Computed values

| Compound | Symmetry | System | Theory | Calculated minimum direct energy gap [eV] |
|---|---|---|---|---|
| InAuTe2 | #121 | (001) slab, 13.8 Å film | r2SCAN meta-GGA | 1.738 |